Within EV93, In$_{2}$Al$_{5}$P$_{3}$As$_{4}$ (space group R3m) (at 4 GPa) is found to have a CBM effective mass of 0.37 m_0.

GaAl$_{4}$N$_{2}$As$_{3}$ (space group I$\bar{4}$m2) was studied in r²SCAN, where its CBM effective mass equals 0.21 m_0.

Within MS2, ordered Si$_{0.5}$Sn$_{0.5}$ (space group I$\bar{4}$) is found to have a CBM effective mass of 0.26 m_0.

C$_{6}$H$_{2}$B$_{2}$Cl$_{2}$Se$_{4}$ (space group P$\bar{1}$) was studied in BEEF-vdW, where its CBM effective mass equals 1.22 m_0.

Nb$_{2}$SbO$_{7}$F (space group Cmmm) (+3% biaxial strain in the (001) plane) was studied in PBEsol, where its CBM effective mass equals 0.28 m_0.

Within rVV10, C2H4N2Se2 (space group P21/c) is found to have a CBM effective mass of 1.10 m_0.

Within GFN1-xTB (tight binding), SnGeSi$_{4}$N$_{8}$ (space group Pm) (-0.5% uniaxial strain along [100]) is found to have a CBM effective mass of 1.53 m_0.

Within GAM, LiSeAsS (space group Cm) (remark: doubtful) is found to have a CBM effective mass of 0.17 m_0.

AlGa$_{2}$N$_{3}$ (space group Cmc2$_{1}$) was studied in GLLB-SC, where its CBM effective mass equals 0.25 m_0.

Within HISS, C3H3BrN2O3 (space group P21/m) (-1% biaxial strain in the (001) plane) is found to have a CBM effective mass of 3.56 m_0.

AlGaP$_{2}$Te$_{4}$Se$_{4}$ (space group P1) was studied in HSE06, where its CBM effective mass equals 0.61 m_0.

Within r²SCAN, AgAuZnSiS$_{4}$ (space group I$\bar{4}$) (+2% biaxial strain in the (001) plane) is found to have a CBM effective mass of 0.19 m_0.

wurtzite CdSe (space group P6$_{3}$mc) (-1.2% uniaxial strain along [1-100]) was studied in PBEsol, where its CBM effective mass equals 0.05 m_0. Experimentally, unstrained CdSe (P63mc) has an electron mass of 0.13 m_e (mean value).

CuVF$_{6}$ (space group R$\bar{3}$) was studied in r²SCAN, where its CBM effective mass equals 1.42 m_0.

Within rVV10, C12H14N4O2 (space group P21/c) (at 6 GPa) is found to have a CBM effective mass of 1.80 m_0.

Within TASK, GeSc2Te4 (space group I-4) (on the lattice of GeIn2Te4) is found to have a CBM effective mass of 0.84 m_0.